Relaxed structures from a DFT study of CCHCHCHCC adsorbed on Ir(111) precovered with 3.9 N per nm²

They can include metastable forms and reference structures, such as a clean host or a free molecule. Learned potentials proposed many of the starting structures, and made any amorphous part.

A slab (C6H3Ir96N4), relaxed in rev-vdW-DF2 with the first 64 atoms held:
109
Lattice="10.9144 0 0 -5.4572 9.4522 0 0 0 30" pbc="T T F"
Ir 1.364 0.788 6
Ir 4.093 0.788 6
Ir 6.822 0.788 6
Ir 9.55 0.788 6
Ir 0 3.151 6
Ir 2.729 3.151 6
Ir 5.457 3.151 6
Ir 8.186 3.151 6
Ir -1.364 5.514 6
Ir 1.364 5.514 6
Ir 4.093 5.514 6
Ir 6.822 5.514 6
Ir -2.729 7.877 6
Ir 0 7.877 6
Ir 2.729 7.877 6
Ir 5.457 7.877 6
Ir 0 0 8.228
Ir 2.729 0 8.228
Ir 5.457 0 8.228
Ir 8.186 0 8.228
Ir -1.364 2.363 8.228
Ir 1.364 2.363 8.228
Ir 4.093 2.363 8.228
Ir 6.822 2.363 8.228
Ir -2.729 4.726 8.228
Ir 0 4.726 8.228
Ir 2.729 4.726 8.228
Ir 5.457 4.726 8.228
Ir -4.093 7.089 8.228
Ir -1.364 7.089 8.228
Ir 1.364 7.089 8.228
Ir 4.093 7.089 8.228
Ir 0 1.575 10.456
Ir 2.729 1.575 10.456
Ir 5.457 1.575 10.456
Ir 8.186 1.575 10.456
Ir -1.364 3.938 10.456
Ir 1.364 3.938 10.456
Ir 4.093 3.938 10.456
Ir 6.822 3.938 10.456
Ir -2.729 6.301 10.456
Ir 0 6.301 10.456
Ir 2.729 6.301 10.456
Ir 5.457 6.301 10.456
Ir -4.093 8.665 10.456
Ir -1.364 8.665 10.456
Ir 1.364 8.665 10.456
Ir 4.093 8.665 10.456
Ir 1.364 0.788 12.684
Ir 4.093 0.788 12.684
Ir 6.822 0.788 12.684
Ir 9.55 0.788 12.684
Ir 0 3.151 12.684
Ir 2.729 3.151 12.684
Ir 5.457 3.151 12.684
Ir 8.186 3.151 12.684
Ir -1.364 5.514 12.684
Ir 1.364 5.514 12.684
Ir 4.093 5.514 12.684
Ir 6.822 5.514 12.684
Ir -2.729 7.877 12.684
Ir 0 7.877 12.684
Ir 2.729 7.877 12.684
Ir 5.457 7.877 12.684
Ir 1.353 2.367 14.846
Ir 5.462 4.723 14.846
Ir 0.005 9.45 14.831
Ir 2.729 0.01 14.885
Ir -1.357 2.377 14.906
Ir 4.098 2.357 14.915
Ir 6.83 2.36 14.909
Ir -2.723 4.726 14.932
Ir 0 4.711 14.906
Ir 2.743 4.723 14.92
Ir -1.35 7.085 14.895
Ir 1.366 7.086 14.9
Ir 4.095 7.077 14.85
Ir 6.807 7.067 14.905
Ir -5.451 9.447 14.925
Ir 2.733 9.441 14.907
Ir 8.193 1.524 17.127
Ir 2.747 1.557 17.134
Ir 5.482 1.568 17.143
Ir 4.105 3.897 17.142
Ir 6.829 3.89 17.145
Ir -4.043 8.62 17.06
Ir 1.367 8.633 17.131
Ir 4.094 8.643 17.126
Ir 0.019 1.497 17.235
Ir 1.409 3.958 17.159
Ir 0.035 6.269 17.15
Ir 2.659 6.278 17.165
Ir 5.522 6.307 17.248
Ir -2.704 6.361 17.151
Ir -1.408 8.676 17.159
Ir -1.403 3.864 17.459
N 1.474 2.393 18.32
N 5.468 4.606 18.324
N 4.003 7.104 18.306
N -0.004 9.435 18.283
C 9.477 2.144 18.537
C -1.34 5.787 18.501
C -1.401 4.732 19.36
C 9.409 1.886 19.93
H 9.385 0.831 20.221
C -1.472 4.249 20.621
C -1.533 2.858 20.901
H -1.482 4.965 21.447
H 9.319 2.548 21.945

A slab (C6H3Ir96N4), relaxed in rev-vdW-DF2 with the first 64 atoms held:
109
Lattice="10.9144 0 0 -5.4572 9.4522 0 0 0 30" pbc="T T F"
Ir 1.364 0.788 6
Ir 4.093 0.788 6
Ir 6.822 0.788 6
Ir 9.55 0.788 6
Ir 0 3.151 6
Ir 2.729 3.151 6
Ir 5.457 3.151 6
Ir 8.186 3.151 6
Ir -1.364 5.514 6
Ir 1.364 5.514 6
Ir 4.093 5.514 6
Ir 6.822 5.514 6
Ir -2.729 7.877 6
Ir 0 7.877 6
Ir 2.729 7.877 6
Ir 5.457 7.877 6
Ir 0 0 8.228
Ir 2.729 0 8.228
Ir 5.457 0 8.228
Ir 8.186 0 8.228
Ir -1.364 2.363 8.228
Ir 1.364 2.363 8.228
Ir 4.093 2.363 8.228
Ir 6.822 2.363 8.228
Ir -2.729 4.726 8.228
Ir 0 4.726 8.228
Ir 2.729 4.726 8.228
Ir 5.457 4.726 8.228
Ir -4.093 7.089 8.228
Ir -1.364 7.089 8.228
Ir 1.364 7.089 8.228
Ir 4.093 7.089 8.228
Ir 0 1.575 10.456
Ir 2.729 1.575 10.456
Ir 5.457 1.575 10.456
Ir 8.186 1.575 10.456
Ir -1.364 3.938 10.456
Ir 1.364 3.938 10.456
Ir 4.093 3.938 10.456
Ir 6.822 3.938 10.456
Ir -2.729 6.301 10.456
Ir 0 6.301 10.456
Ir 2.729 6.301 10.456
Ir 5.457 6.301 10.456
Ir -4.093 8.665 10.456
Ir -1.364 8.665 10.456
Ir 1.364 8.665 10.456
Ir 4.093 8.665 10.456
Ir 1.364 0.788 12.684
Ir 4.093 0.788 12.684
Ir 6.822 0.788 12.684
Ir 9.55 0.788 12.684
Ir 0 3.151 12.684
Ir 2.729 3.151 12.684
Ir 5.457 3.151 12.684
Ir 8.186 3.151 12.684
Ir -1.364 5.514 12.684
Ir 1.364 5.514 12.684
Ir 4.093 5.514 12.684
Ir 6.822 5.514 12.684
Ir -2.729 7.877 12.684
Ir 0 7.877 12.684
Ir 2.729 7.877 12.684
Ir 5.457 7.877 12.684
Ir 4.092 2.36 14.845
Ir -2.722 4.725 14.842
Ir 5.454 0.003 14.91
Ir -1.359 2.366 14.922
Ir 1.37 2.354 14.906
Ir 6.834 2.366 14.916
Ir -0.005 4.728 14.876
Ir 2.722 4.716 14.911
Ir 5.468 4.727 14.922
Ir -1.371 7.079 14.906
Ir 1.386 7.087 14.912
Ir 4.098 7.092 14.864
Ir 6.821 7.087 14.903
Ir 2.732 9.447 14.857
Ir 5.45 9.447 14.931
Ir -2.725 9.451 14.864
Ir 0.014 1.58 17.067
Ir 5.487 1.597 17.138
Ir 8.192 1.58 17.149
Ir 1.368 3.923 17.131
Ir 4.115 3.955 17.137
Ir -2.751 6.302 17.144
Ir 0.024 6.349 17.139
Ir 2.699 6.253 17.126
Ir -4.1 8.636 17.142
Ir 6.844 3.936 17.151
Ir 5.455 6.303 17.157
Ir -1.334 8.6 17.172
Ir 1.301 8.662 17.154
Ir 2.694 1.59 17.256
Ir -1.323 3.91 17.295
Ir 4.135 8.696 17.286
N 8.059 0.051 18.335
N 4.188 2.415 18.317
N -2.719 9.34 18.317
N 8.123 4.778 18.356
C 0.15 4.821 18.466
C 4.129 7.034 18.474
C 3.06 6.445 19.136
C 0.267 4.943 19.88
C 2.5 6.155 20.34
H -0.582 4.528 20.438
C 1.27 5.505 20.65
H 3.08 6.485 21.21
H 1.077 5.446 21.724

A slab (C6H3Ir96N4), relaxed in rev-vdW-DF2 with the first 64 atoms held:
109
Lattice="10.9144 0 0 -5.4572 9.4522 0 0 0 30" pbc="T T F"
Ir 1.364 0.788 6
Ir 4.093 0.788 6
Ir 6.822 0.788 6
Ir 9.55 0.788 6
Ir 0 3.151 6
Ir 2.729 3.151 6
Ir 5.457 3.151 6
Ir 8.186 3.151 6
Ir -1.364 5.514 6
Ir 1.364 5.514 6
Ir 4.093 5.514 6
Ir 6.822 5.514 6
Ir -2.729 7.877 6
Ir 0 7.877 6
Ir 2.729 7.877 6
Ir 5.457 7.877 6
Ir 0 0 8.228
Ir 2.729 0 8.228
Ir 5.457 0 8.228
Ir 8.186 0 8.228
Ir -1.364 2.363 8.228
Ir 1.364 2.363 8.228
Ir 4.093 2.363 8.228
Ir 6.822 2.363 8.228
Ir -2.729 4.726 8.228
Ir 0 4.726 8.228
Ir 2.729 4.726 8.228
Ir 5.457 4.726 8.228
Ir -4.093 7.089 8.228
Ir -1.364 7.089 8.228
Ir 1.364 7.089 8.228
Ir 4.093 7.089 8.228
Ir 0 1.575 10.456
Ir 2.729 1.575 10.456
Ir 5.457 1.575 10.456
Ir 8.186 1.575 10.456
Ir -1.364 3.938 10.456
Ir 1.364 3.938 10.456
Ir 4.093 3.938 10.456
Ir 6.822 3.938 10.456
Ir -2.729 6.301 10.456
Ir 0 6.301 10.456
Ir 2.729 6.301 10.456
Ir 5.457 6.301 10.456
Ir -4.093 8.665 10.456
Ir -1.364 8.665 10.456
Ir 1.364 8.665 10.456
Ir 4.093 8.665 10.456
Ir 1.364 0.788 12.684
Ir 4.093 0.788 12.684
Ir 6.822 0.788 12.684
Ir 9.55 0.788 12.684
Ir 0 3.151 12.684
Ir 2.729 3.151 12.684
Ir 5.457 3.151 12.684
Ir 8.186 3.151 12.684
Ir -1.364 5.514 12.684
Ir 1.364 5.514 12.684
Ir 4.093 5.514 12.684
Ir 6.822 5.514 12.684
Ir -2.729 7.877 12.684
Ir 0 7.877 12.684
Ir 2.729 7.877 12.684
Ir 5.457 7.877 12.684
Ir 5.455 4.728 14.839
Ir 0.01 0.015 14.93
Ir 8.195 0.01 14.912
Ir 4.086 2.348 14.917
Ir -1.355 2.378 14.886
Ir 1.361 2.363 14.855
Ir 6.818 2.353 14.912
Ir 0.004 4.707 14.891
Ir 2.748 4.729 14.912
Ir 8.179 4.723 14.896
Ir -1.353 7.094 14.875
Ir 1.37 7.11 14.889
Ir 4.094 7.092 14.853
Ir 6.808 7.09 14.914
Ir -2.715 9.444 14.925
Ir -0.005 9.445 14.852
Ir 5.454 1.552 17.145
Ir 8.214 1.608 17.141
Ir 4.098 3.892 17.14
Ir 6.805 3.891 17.124
Ir 1.425 3.97 17.144
Ir 0.117 6.242 17.067
Ir -2.819 6.266 17.078
Ir -4.084 8.654 17.072
Ir 1.397 8.69 17.138
Ir 2.749 1.54 17.16
Ir 2.697 6.309 17.17
Ir 4.097 8.703 17.154
Ir -0.014 1.567 17.297
Ir -1.381 4.039 17.271
Ir 5.465 6.334 17.251
Ir -1.406 8.576 17.412
N 1.487 2.415 18.337
N 5.451 4.619 18.315
N 3.992 7.162 18.341
N 5.558 0.037 18.351
C -1.295 6.733 18.376
C -1.427 2.487 18.518
C -1.701 5.434 18.864
C 9.178 2.508 19.885
C -2.038 4.997 20.156
H 9.173 1.552 20.419
C -2.059 3.671 20.602
H -2.227 5.778 20.9
H 8.594 3.525 21.653

A slab (Ir96N4), relaxed in rev-vdW-DF2 with the first 64 atoms held:
100
Lattice="10.9144 0 0 -5.4572 9.4522 0 0 0 30" pbc="T T F"
Ir 1.364 0.788 6
Ir 4.093 0.788 6
Ir 6.822 0.788 6
Ir 9.55 0.788 6
Ir 0 3.151 6
Ir 2.729 3.151 6
Ir 5.457 3.151 6
Ir 8.186 3.151 6
Ir -1.364 5.514 6
Ir 1.364 5.514 6
Ir 4.093 5.514 6
Ir 6.822 5.514 6
Ir -2.729 7.877 6
Ir 0 7.877 6
Ir 2.729 7.877 6
Ir 5.457 7.877 6
Ir 0 0 8.228
Ir 2.729 0 8.228
Ir 5.457 0 8.228
Ir 8.186 0 8.228
Ir -1.364 2.363 8.228
Ir 1.364 2.363 8.228
Ir 4.093 2.363 8.228
Ir 6.822 2.363 8.228
Ir -2.729 4.726 8.228
Ir 0 4.726 8.228
Ir 2.729 4.726 8.228
Ir 5.457 4.726 8.228
Ir -4.093 7.089 8.228
Ir -1.364 7.089 8.228
Ir 1.364 7.089 8.228
Ir 4.093 7.089 8.228
Ir 0 1.575 10.456
Ir 2.729 1.575 10.456
Ir 5.457 1.575 10.456
Ir 8.186 1.575 10.456
Ir -1.364 3.938 10.456
Ir 1.364 3.938 10.456
Ir 4.093 3.938 10.456
Ir 6.822 3.938 10.456
Ir -2.729 6.301 10.456
Ir 0 6.301 10.456
Ir 2.729 6.301 10.456
Ir 5.457 6.301 10.456
Ir -4.093 8.665 10.456
Ir -1.364 8.665 10.456
Ir 1.364 8.665 10.456
Ir 4.093 8.665 10.456
Ir 1.364 0.788 12.684
Ir 4.093 0.788 12.684
Ir 6.822 0.788 12.684
Ir 9.55 0.788 12.684
Ir 0 3.151 12.684
Ir 2.729 3.151 12.684
Ir 5.457 3.151 12.684
Ir 8.186 3.151 12.684
Ir -1.364 5.514 12.684
Ir 1.364 5.514 12.684
Ir 4.093 5.514 12.684
Ir 6.822 5.514 12.684
Ir -2.729 7.877 12.684
Ir 0 7.877 12.684
Ir 2.729 7.877 12.684
Ir 5.457 7.877 12.684
Ir 5.461 0.001 14.839
Ir 1.367 2.365 14.85
Ir 2.735 0.011 14.9
Ir -1.351 2.361 14.883
Ir 4.095 2.36 14.92
Ir 6.816 2.354 14.919
Ir 0.01 4.714 14.889
Ir 2.749 4.723 14.928
Ir 5.455 4.728 14.853
Ir 8.176 4.726 14.886
Ir -1.347 7.097 14.901
Ir 1.371 7.092 14.908
Ir 4.093 7.081 14.862
Ir 6.808 7.073 14.908
Ir -5.444 9.443 14.927
Ir 2.726 9.445 14.911
Ir 2.734 1.566 17.139
Ir 5.463 1.57 17.148
Ir 8.25 1.598 17.085
Ir 4.115 3.901 17.146
Ir -1.4 3.958 17.069
Ir 0.005 6.238 17.082
Ir -2.686 6.31 17.072
Ir -4.052 8.618 17.069
Ir 1.374 8.65 17.14
Ir -0.045 1.548 17.163
Ir 6.888 3.892 17.158
Ir 1.369 3.989 17.154
Ir 2.667 6.302 17.169
Ir 5.507 6.32 17.24
Ir -1.418 8.625 17.172
Ir 4.084 8.716 17.163
N 1.354 2.366 18.253
N 5.491 4.611 18.301
N 4.005 7.141 18.299
N -0.011 9.421 18.265
